{"compound": "Y2SnTe", "space_group": "P4/mmm", "method": "r²SCAN", "V/N [A^3/atom]": 29.8}
{"compound": "monoclinic fergusonite LuNbO₄", "method": "HSE", "electronic part of the relative permittivity (εel)": 4.31, "min ω_opt(Γ) [cm⁻¹]": 111, "maximum zone-center phonon frequency with LO-TO splitting [cm⁻¹]": 862}
{"compound": "DyMgCu₄", "space_group": "F4̄3m", "method": "r²SCAN", "heat of formation [eV/atom]": -0.24}
{"compound": "Sb₂Se₃", "space_group": "R3m", "method": "rev-vdW-DF2", "net spin moment [μ_B/atom]": 0.00}
{"compound": "BeICl", "space_group": "Cmmm", "system": "temperature: 300, bands: hse06, carriers: holes, doping: 19", "method": "AMSET (r2SCAN's bands fitted to HSE06's, with spin-orbit coupling)", "AMSET hole drift mobility at T = 300 K [cm2/V·s]": 23, "AMSET-calculated p-type mobility at 300 K along the axis with the second-highest mobility [cm2/V·s]": 19, "relative contribution of polar optical phonons to hole scattering in the pure crystal at 300 K [%]": 60, "1/τ_POP (holes, pure crystal, 300 K) [per ps]": 32.8, "μp from AMSET at 300 K and 10¹⁹ holes/cm³ [cm2/V·s]": 8, "hole conductivity σp from AMSET (10¹⁹ holes/cm³, 300 K) [S/cm]": 13}
{"compound": "KNa₇Be₄I₁₆", "space_group": "Pm", "method": "r2SCAN+rVV10", "heat of formation [eV/atom]": -1.10}
{"compound": "Th₂Pd₃Ge₄", "space_group": "Cmcm", "method": "r²SCAN", "net spin moment [μ_B/atom]": 0.00}
{"compound": "Mg₃SiO", "space_group": "Pm3̄m", "method": "HSE", "theoretical density [g/cm3]": 2.65, "formation energy with respect to competing phases [meV/atom]": 193}
{"compound": "Ga₂TeS₂", "space_group": "I4₁md", "method": "DD-r2SCANH with spin-orbit coupling", "calculated energy gap [eV]": 3.29}
{"compound": "NaSr4Nb3O12", "space_group": "R-3", "method": "HSE", "calculated energy gap [eV]": 4.37}
{"compound": "Cs₂SnP₂", "space_group": "Ibam", "method": "r2SCAN+rVV10", "V/N [A^3/atom]": 36.6}
{"compound": "NaLiZnTe2", "space_group": "P3m1", "method": "r²SCAN", "electronic part of the relative permittivity (εel)": 6.05}
{"compound": "LiWO3F", "space_group": "C2/m", "method": "the Bethe-Salpeter equation (on r2SCAN's bands)", "Eb^BSE (lowest singlet exciton) [eV]": 2.378, "energy offset ΔE of the lowest optically bright exciton from the lowest singlet state [meV]": 1082, "energy difference ΔE between the first non-dark singlet state and the lowest singlet state [meV]": 3, "total oscillator strength of the lowest bright exciton [per nm³]": 1.91, "oscillator strength of the first bright exciton along its strongest polarization direction [per nm³]": 5.7, "E(S1) − E(T1) [meV]": 255.0}
{"compound": "HfTi₂N₃", "space_group": "P3̄m1", "method": "isotropic Eliashberg theory in PBEsol", "superconducting critical temperature Tc from the isotropic Eliashberg equations [K]": 7.1}
{"compound": "ZrBeB", "space_group": "P-6m2", "method": "r²SCAN", "theoretical density [g/cm3]": 5.23, "formation energy with respect to competing phases [meV/atom]": 19, "crystal binding energy relative to isolated atoms [eV/atom]": 5.86, "N(EF) [per eV per atom]": 0.35}
{"compound": "WOBr₃", "space_group": "P4₂/mnm", "method": "r2SCAN, of the electrons alone, at long wavelengths", "refractive index": 2.386, "Δn": 0.562}